3C-CSi in F-43m, Ta_C center, defect charge +3, off-center Ta resembling an interstitial next to a vacancy, scattering by free carriers excluded, 1e20 defects per cm³
functional: HSE06 (partly with r²SCAN force constants) + T-matrix and Boltzmann transport
remark: the same calculation in r2SCAN missed its lab check on dopants that give free carriers; the defect's scattering is probably a little low; may not be converged in the phonon mesh
reduction of the lattice thermal conductivity at 300 K: 79 %
added thermal resistivity at 300 K: 6.8 m K/kW